Computed values

| compound | space group | system | theory | remark | result |
|---|---|---|---|---|---|
| Cd8SSe4Te3 | P3m1 | Au substituting for Cd (site 7 of 8), 4.17% Au | PBE | doubtful: the moment doesn't fit the electron count, so bands are partly filled on this k-mesh | net μ_spin per cell 0.529 μB; max. atomic spin moment ms 0.066 μB |
| ZrSiC2 | P3m1 | As substituting for C (site 6 of 6), 1 in 18 | RPBE | doubtful: the moment doesn't fit the electron count, so bands are partly filled on this k-mesh | net μ_spin per cell 0.625 μB; max. atomic spin moment ms 0.148 μB |
| In3Al2P4Sb | P1 | neutral In vacancy (next to 4 P), 30-atom cell | r2SCAN | doubtful | net μ_spin per cell 0.497 μB; max. atomic spin moment ms 0.144 μB |
| In2GeSiO7 | Cm | substitutional N on the O site (NO) (site 3 of 5), 1/21 substitution | LDA | - | net μ_spin per cell 1 μB; max. atomic spin moment ms 0.846 μB |
| LiNbO3-type TiMnO3 | - | neutral Mn-site vacancy (VMn), 40-atom supercell | WC | - | net μ_spin per cell 3 μB; max. atomic spin moment ms 3.758 μB |
| BaS | I4/mmm | substitutional Sb on the S site (SbS), 12.5% Sb doping, +1% biaxial strain in the (001) plane | PBEsol | - | net μ_spin per cell 0.907 μB; max. atomic spin moment ms 0.232 μB |
| Si2N2O | Cmc21 | Cl substituting for O, 1 in 6 | LDA | - | net μ_spin per cell 1 μB; max. atomic spin moment ms 0.149 μB |
| CsNbWO6 | Imma | neutral Cs vacancy, 36-atom cell | vdW-DF-cx | - | net μ_spin per cell 0.941 μB; max. atomic spin moment ms 0.142 μB |
| InGa2N3 | P3m1 | substitutional Pb on the In site (PbIn) (site 2 of 2), 1/6 substitution | LDA | doubtful | net μ_spin per cell 0.122 μB; max. atomic spin moment ms 0.042 μB |
| paraelectric SbSI | Pnma | neutral Sb-on-S antisite, 24-atom cell | rev-vdW-DF2 | - | net μ_spin per cell 0.989 μB; max. atomic spin moment ms 0.133 μB |
| InGaSSe | R3m | substitutional N on the S site (NS) (next to 3 In), 1/8 substitution | LDA | doubtful: the moment doesn't fit the electron count, so bands are partly filled on this k-mesh | net μ_spin per cell 0.852 μB; max. atomic spin moment ms 0.473 μB |
| NbW2CrP2 | P4mm | substitutional Mn on the Nb site (MnNb), 1/4 substitution | r2SCAN | doubtful | net μ_spin per cell 2.466 μB |
| Hg2SSe | P-4m2 | neutral Hg-on-S antisite defect (HgS), 32-atom supercell | HSEsol | - | net μ_spin per cell 0.000 μB; max. atomic spin moment ms 0.000 μB |
| Ge3N4 | I-43d | neutral Ge-site vacancy (VGe), 28-atom supercell | r2SCAN | - | net μ_spin per cell 4 μB; max. atomic spin moment ms 0.295 μB |
| LaYTa2O8 | P2 | Cl substituting for O (site 1 of 4), 12.5% Cl | WC | - | net μ_spin per cell 1 μB; max. atomic spin moment ms 0.577 μB |
| Ga3AlO6 | Cm | neutral Ga vacancy (site 3 of 3), 30-atom cell | r2SCAN+D3(BJ)-ATM | - | net μ_spin per cell 3 μB; max. atomic spin moment ms 0.736 μB |